DFT results

A hydroxyl's H at interstitial H (charge -1; with two electrons trapped on metals) in amorphous In-Ga oxide (In:Ga = 1:1) was studied in r2SCAN (remark: such values missed their lab check, which had only other elements; a learned potential made the glass; some sites may ionize in a larger cell; some sites aren't minima in HSE06; most sites include a lasting rearrangement of the glass; most sites are probably less stable than at charge +1), where its ²H nuclear quadrupole coupling constant C_Q for H on O coordinated to 1 In and 1 Ga (mean absolute value, 3 sites) equals 0.247 MHz and its ²H nuclear quadrupole coupling constant C_Q for H on O coordinated to 1 In and 2 Ga (mean absolute value, 3 sites) equals 0.213 MHz.
Within LAK on r2SCAN geometries, an H on metal at interstitial H (charge -1) in amorphous InGaZnO4 cooled from the melt at 270 K/ps (remark: such values missed their lab check, which had only other elements; a learned potential made the glass; some sites aren't minima in HSE06; some sites include a lasting rearrangement of the glass; most sites probably have a lower form) is found to have a ²H nuclear quadrupole coupling constant C_Q (mean absolute value, 32 sites) of 0.068 MHz, a smallest ²H NMR quadrupolar coupling magnitude C_Q in a set of 32 sites of 0.035 MHz, a maximum magnitude of the ²H quadrupolar coupling constant C_Q over 32 sites of 0.096 MHz, a spread (1 s.d.) in the absolute value of the nuclear quadrupole coupling constant C_Q of ²H among 32 sites of 0.015 MHz, a size of the quadrupole coupling C_Q of ²H (mean over the 5 sites where it's bonded to 1 Ga) of 0.079 MHz and a size of the quadrupole coupling C_Q of ²H (mean over the 11 sites where it's bonded to 1 In and 1 Zn) of 0.076 MHz.
A hydroxyl's H at interstitial H (charge -1; with two electrons trapped on metals) in amorphous In-Zn oxide (In:Zn = 1:3) was studied in HSE06 on r2SCAN geometries (remark: such values missed their lab check, which had only other elements; a learned potential made the glass; most sites may ionize in a larger cell; some sites include a lasting rearrangement of the glass; most sites are probably less stable than at charge +1), where its ²H nuclear quadrupole coupling constant C_Q (mean absolute value, 16 sites) equals 0.219 MHz, its smallest ²H NMR quadrupolar coupling magnitude C_Q in a set of 16 sites equals 0.091 MHz, its maximum magnitude of the ²H quadrupolar coupling constant C_Q over 16 sites equals 0.296 MHz, its spread (1 s.d.) in the absolute value of the nuclear quadrupole coupling constant C_Q of ²H among 16 sites equals 0.058 MHz, its ²H nuclear quadrupole coupling constant C_Q for H on O coordinated to 1 In and 2 Zn (mean absolute value, 8 sites) equals 0.219 MHz and its size of the quadrupole coupling C_Q of ²H (mean over the 3 sites where its O is bonded to 3 Zn) equals 0.211 MHz.
An H on metal at interstitial H (charge -1) in amorphous mixed oxide of indium, gallium and zinc in the atomic proportions 3:1:1 was studied in r2SCAN (remark: such values missed their lab check, which had only other elements; a learned potential made the glass; most sites include a lasting rearrangement of the glass; most sites probably have a lower form), where its size of the quadrupole coupling C_Q of ²H (mean over the 4 sites where it's bonded to 1 In and 1 Zn) equals 0.049 MHz.
An H on metal at an O vacancy holding two H (charge +2) in amorphous mixed oxide of indium, gallium and zinc in the atomic proportions 1:3:6 was studied in HSE06 on r2SCAN geometries (remark: such values missed their lab check, which had only other elements; a learned potential made the glass; some sites aren't minima in HSE06; some sites include a lasting rearrangement of the glass), where its ²H nuclear quadrupole coupling constant C_Q (mean absolute value, 4 sites) equals 0.064 MHz, its smallest ²H NMR quadrupolar coupling magnitude C_Q in a set of 4 sites equals 0.039 MHz, its maximum magnitude of the ²H quadrupolar coupling constant C_Q over 4 sites equals 0.080 MHz and its spread (1 s.d.) in the absolute value of the nuclear quadrupole coupling constant C_Q of ²H among 4 sites equals 0.018 MHz.
An H on metal at an O vacancy holding one H (charge +1) in amorphous mixed oxide of indium, gallium and zinc in the atomic proportions 4:1:1 was studied in r2SCAN (remark: such values missed their lab check, which had only other elements; a learned potential made the glass; some sites include a lasting rearrangement of the glass), where its ²H nuclear quadrupole coupling constant C_Q (mean absolute value, 12 sites) equals 0.043 MHz, its smallest ²H NMR quadrupolar coupling magnitude C_Q in a set of 12 sites equals 0.015 MHz, its maximum magnitude of the ²H quadrupolar coupling constant C_Q over 12 sites equals 0.077 MHz and its spread (1 s.d.) in the absolute value of the nuclear quadrupole coupling constant C_Q of ²H among 12 sites equals 0.020 MHz.
An H on metal at an O vacancy holding two H (charge +2) in amorphous In2O3 (a-In2O3) was studied in LAK on r2SCAN geometries (remark: such values missed their lab check, which had only other elements; a learned potential made the glass), where its ²H nuclear quadrupole coupling constant C_Q (mean absolute value, 4 sites) equals 0.047 MHz, its smallest ²H NMR quadrupolar coupling magnitude C_Q in a set of 4 sites equals 0.035 MHz, its maximum magnitude of the ²H quadrupolar coupling constant C_Q over 4 sites equals 0.055 MHz and its spread (1 s.d.) in the absolute value of the nuclear quadrupole coupling constant C_Q of ²H among 4 sites equals 0.009 MHz.
Within LAK on r2SCAN geometries, a hydroxyl's H at interstitial H (charge -1; with two electrons trapped on metals) in amorphous In-Ga-Zn oxide (In:Ga:Zn = 2:2:1) (remark: such values missed their lab check, which had only other elements; a learned potential made the glass; some sites may ionize in a larger cell; some sites aren't minima in HSE06; some sites include a lasting rearrangement of the glass; most sites are probably less stable than at charge +1) is found to have a ²H nuclear quadrupole coupling constant C_Q (mean absolute value, 32 sites) of 0.235 MHz, a smallest ²H NMR quadrupolar coupling magnitude C_Q in a set of 32 sites of 0.110 MHz, a maximum magnitude of the ²H quadrupolar coupling constant C_Q over 32 sites of 0.311 MHz, a spread (1 s.d.) in the absolute value of the nuclear quadrupole coupling constant C_Q of ²H among 32 sites of 0.044 MHz, a size of the quadrupole coupling C_Q of ²H (mean over the 4 sites where its O is bonded to 2 In) of 0.244 MHz and a ²H nuclear quadrupole coupling constant C_Q for H on O coordinated to 2 In and 1 Ga (mean absolute value, 4 sites) of 0.248 MHz.
An H on metal at interstitial H (charge -1) in amorphous mixed oxide of indium, gallium and zinc in the atomic proportions 2:1:2 was studied in HSE06 on r2SCAN geometries (remark: such values missed their lab check, which had only other elements; a learned potential made the glass; some sites aren't minima in HSE06; some sites include a lasting rearrangement of the glass; most sites probably have a lower form), where its size of the quadrupole coupling C_Q of ²H (mean over the 3 sites where it's bonded to 2 Zn) equals 0.062 MHz.
Within HSE06 on r2SCAN geometries, an H on metal at an O vacancy holding one H (charge -1; with two electrons trapped on metals) in amorphous mixed oxide of indium, gallium and zinc in the atomic proportions 2:1:1 (remark: such values missed their lab check, which had only other elements; a learned potential made the glass; most sites may ionize in a larger cell; some sites aren't minima in HSE06; some sites include a lasting rearrangement of the glass; most sites are probably less stable than at charge +1) is found to have a ²H nuclear quadrupole coupling constant C_Q (mean absolute value, 17 sites) of 0.061 MHz, a smallest ²H NMR quadrupolar coupling magnitude C_Q in a set of 17 sites of 0.032 MHz, a maximum magnitude of the ²H quadrupolar coupling constant C_Q over 17 sites of 0.096 MHz, a spread (1 s.d.) in the absolute value of the nuclear quadrupole coupling constant C_Q of ²H among 17 sites of 0.019 MHz, a size of the quadrupole coupling C_Q of ²H (mean over the 4 sites where it's bonded to 1 In and 1 Ga) of 0.065 MHz and a size of the quadrupole coupling C_Q of ²H (mean over the 5 sites where it's bonded to 1 In and 1 Zn) of 0.062 MHz.
An H on metal at interstitial H (charge -1) in amorphous GaZnO_x (Ga/Zn = 1/1) was studied in HSE06 on r2SCAN geometries (remark: such values missed their lab check, which had only other elements; a learned potential made the glass; some sites include a lasting rearrangement of the glass; most sites probably have a lower form), where its ²H nuclear quadrupole coupling constant C_Q (mean absolute value, 8 sites) equals 0.059 MHz, its smallest ²H NMR quadrupolar coupling magnitude C_Q in a set of 8 sites equals 0.036 MHz, its maximum magnitude of the ²H quadrupolar coupling constant C_Q over 8 sites equals 0.080 MHz and its spread (1 s.d.) in the absolute value of the nuclear quadrupole coupling constant C_Q of ²H among 8 sites equals 0.015 MHz.
Within r2SCAN, a hydroxyl's H at interstitial H (charge +1) in amorphous InZnO_x (In/Zn = 1/1) (remark: such values missed their lab check, which had only other elements; a learned potential made the glass; some sites aren't minima in HSE06; most sites include a lasting rearrangement of the glass) is found to have a ²H nuclear quadrupole coupling constant C_Q (mean absolute value, 15 sites) of 0.210 MHz, a smallest ²H NMR quadrupolar coupling magnitude C_Q in a set of 15 sites of 0.087 MHz, a maximum magnitude of the ²H quadrupolar coupling constant C_Q over 15 sites of 0.295 MHz, a spread (1 s.d.) in the absolute value of the nuclear quadrupole coupling constant C_Q of ²H among 15 sites of 0.070 MHz, a ²H nuclear quadrupole coupling constant C_Q for H on O coordinated to 2 In and 1 Zn (mean absolute value, 5 sites) of 0.186 MHz and a size of the quadrupole coupling C_Q of ²H (mean over the 4 sites where its O is bonded to 3 In) of 0.220 MHz.